Simulation summary

cubic Sm3Ga (space group Pm-3m)
functional: r2SCAN
states at the Fermi level per eV per atom of its element (Sm 5d): 1.33
states at the Fermi level per eV per atom of its element (Ga 4s): 0.006
states at the Fermi level per eV per atom of its element (Ga 4p): 0.28

monoclinic Ba2SrWO6 (space group P2_1/c)
functional: r2SCAN
hole mass (at 14° from c): 3.1 m_e
hole mass (at 14° from the normal to the bc plane): 8.2 m_e
hole mass (along b): 9.3 m_e

AgCuOTe (space group P4/nmm)
functional: r2SCAN
sizes of spin moments (with spin-orbit coupling, Cu): 0.53 μB

LaSiP3 (space group P21/c)
functional: r2SCAN
elastic constant (C46): 0.5 GPa

monoclinic Mn2TaTe6 (space group C2/m)
functional: r2SCAN+rVV10
field gradient Vzz (Mn): 1.40 ×10²¹ V/m²
field gradient's asymmetry (Mn): 0.48
quadrupole coupling size (Mn): 11.2 MHz
highest NQR line (Mn): 3.22 MHz
field gradient Vzz (Ta): 18.2 ×10²¹ V/m²
field gradient's asymmetry (Ta): 0.43

Ca3IrGa3Ge2 (space group P-62m)
functional: r2SCAN
plasma frequency: 3.75 eV
rms Fermi velocity: 3.99 ×10⁵ m/s
resistivity times mean free path: 16.9 ×10⁻¹⁶ Ω m²
lowest plasma frequency: 3.06 eV
highest plasma frequency: 4.05 eV
resistivity times mean free path along best axis: 15.6 ×10⁻¹⁶ Ω m²

Ba4TiIrO8 (space group Cmmm)
functional: r2SCAN
field gradient Vzz (Ti): -4.78 ×10²¹ V/m²
field gradient's asymmetry (Ti): 0.03
quadrupole coupling size (Ti): 28.6 MHz
highest NQR line (Ti): 6.12 MHz

tetragonal IrGe2 (space group I4/mcm)
functional: r2SCAN
bulk modulus: 173 GPa

rhombohedral Ba2MgPt (space group R3m)
functional: r2SCAN+rVV10
mean Bader charge (Ba): 0.79 e
mean Bader charge (Mg): 1.09 e
mean Bader charge (Pt): -2.66 e

Zr3Zn2Al4 (space group C2/m)
functional: r2SCAN
states at the Fermi level: 0.29 per eV per atom

ZnAl2(SeO3)4 (space group Pc)
functional: r2SCAN shifted to the HSE06 gap
refractive index at 589 nm (along b): 1.84
refractive index at 589 nm (at 24° from c): 1.85
refractive index at 589 nm (at 23° from a): 1.88

triclinic Ni5Cu2Zn4 (space group P-1)
functional: r2SCAN
plasma frequency: 4.60 eV
rms Fermi velocity: 4.01 ×10⁵ m/s
resistivity times mean free path: 10.3 ×10⁻¹⁶ Ω m²
lowest plasma frequency: 4.47 eV
highest plasma frequency: 4.78 eV
resistivity times mean free path along best axis: 9.84 ×10⁻¹⁶ Ω m²

monoclinic La2MoO6 (space group C2/c)
functional: r2SCAN
distance to the next valence band: 0.27 eV

tetragonal Y3ScZn2 (space group P4/mmm)
functional: r2SCAN
states at the Fermi level per eV per atom of its element (Y 4d): 1.03
states at the Fermi level per eV per atom of its element (Sc 3d): 0.86
states at the Fermi level per eV per atom of its element (Zn 3d): 0.015

rhombohedral CeIBrF (space group R3m)
functional: r2SCAN+rVV10
distance to the next conduction band of its spin: 0.00 eV
hole density of states mass: 37 m_e
effective density of valence states at 300 K: 5.5e+21 per cm³
distance to the next valence band of its spin: 0.00 eV

orthorhombic DyMnGe (space group Pnma)
functional: r2SCAN
mean interband ε2 from 800 to 2500 nm: 24